formula & system & functional & remark & relative energy (polar Pca2_1 phase = 0) [meV per formula unit] \\
\hline
tetragonal (P42/nmc) Hf0.25Zr0.75O2 with Mg on 6.25% of the cation sites and compensating vacancies on 3.12% of the O sites & stress-free, one quasi-random Zr23Hf7Mg2O62 cell & HSE06 on r²SCAN+rVV10 geometries & the same calculation in r2SCAN+rVV10 missed its lab check & -1.3 \\
tetragonal P42/nmc Hf$_{0.5}$Zr$_{0.5}$O$_{2}$ with Ho substituting 12.5% of the cation sites and charge-compensating vacancies on 3.12% of the O sites & zero external stress, random alloy modelled by one Hf$_{14}$Zr$_{14}$Ho$_{4}$O$_{62}$ SQS & r²SCAN+rVV10 & this method missed its lab check & -15.6 \\
antipolar orthorhombic (Pbca) ZrO2 with S on 6.25% of the anion sites & stress-free, Zr32O60S4 cell & HSE06 on r²SCAN+rVV10 geometries & not checked against measurements & -25.4 \\
t-phase Hf$_{0.5}$Zr$_{0.5}$O$_{2}$ (P42/nmc) doped with 3.12% Sc (cation-site basis) and 1.56% F (anion-site basis) & zero external stress, random alloy modelled by one Zr$_{16}$Hf$_{15}$ScO$_{63}$F SQS & HSE06 on r²SCAN+rVV10 geometries & the same calculation in r2SCAN+rVV10 missed its lab check & 57.3 \\